compound & symmetry & case & method & remark & result \\
\hline
CoPtAl2 & P4/mmm & - & LAK & doubtful: it includes the strain energy of another functional's geometry & enthalpy of formation -0.74 eV atom⁻¹ \\
Co₃Pt₂Cu₃ intermetallic & P4mm & ε_biax = -1% in the (001) plane & SevenNet-l3i5 (machine-learned potential) & - & mean atomic volume 12.3 Å³/atom \\
ordered Ta₀.₂Nb₀.₈As & C2/m & - & MACE-MPA-0 (machine-learned potential) & - & lowest zone-centre optic mode frequency (negative when imaginary) -25.93 cm^-1 \\
TaSbO₅ & Pm & (001) in-plane biaxial strain of -4.5%, no out-of-plane cell relaxation & GGA-PBEsol & - & strain energy 57.88 meV/atom; direction-averaged in-plane stress σip (positive for tension) -11.65 GPa \\
NbVO₄ (niobium vanadium oxide) & I4₁md & -3% strain applied along the [001] axis & PET-OMat-S (machine-learned potential) & - & mean atomic volume 11.5 Å³/atom \\
AuGaTe₂ (gold gallium telluride) & P4/nmm & - & MACE-MPA-0 (machine-learned potential) & doubtful: it includes the strain energy of another functional's geometry & enthalpy of formation -0.15 eV atom⁻¹ \\
KNbS₃ (potassium niobium sulfide) & R3m & - & MACE-MPA-0+D3(BJ) (machine-learned potential) & - & lowest zone-centre optic mode frequency (negative when imaginary) 77.74 cm^-1 \\
LiCu₃O₈ (lithium copper oxide) & Amm2 & - & GGA-PBEsol & - & enthalpy of formation -0.40 eV atom⁻¹ \\
HfSiC2 & P63mc & - & SevenNet-l3i5 (machine-learned potential) & - & enthalpy of formation -0.04 eV atom⁻¹ \\
CrNbHfN₃ (chromium niobium hafnium nitride) & P3m1 & - & GGA-PBEsol & not the ground state & enthalpy of formation -1.24 eV atom⁻¹ \\
Pd₃Ag intermetallic & I4/mmm & - & AM05 & - & average DOS within approximately ±0.2 eV of the Fermi level 1.292 states/eV per atom; Fermi-surface average of vF 2.487 10⁵ m/s \\
GeSSe & Pc & - & HSE03 & - & calculated bandgap energy 2.12 eV \\
Sb₂AlAs₃ & P3m1 & lattice fixed to that of In₂AlAs₃ & GGA-PBE & - & average DOS within approximately ±0.2 eV of the Fermi level 0.440 states/eV per atom \\
AlB7P8 & P-6m2 & at 1.5 GPa & PBE+D3(BJ) & - & ΔV/V0 -4.263 % \\
SnSi₂C₃ & Cmc2₁ & - & LDA & doubtful & electron effective mass m* 0.33 m₀ \\
ordered W₀.₅Mo₀.₅Te₂ & Pm & [010]–[001] shear strain: +4.5% & r²SCAN & - & average DOS within approximately ±0.4 eV of the Fermi level 0.273 states/eV per atom \\